Q: What does vdW-DF3-opt2 give for Ge<sub>5</sub>Si<sub>3</sub> in Amm2?
A: The calculated gap between filled and empty levels is 0.130 eV.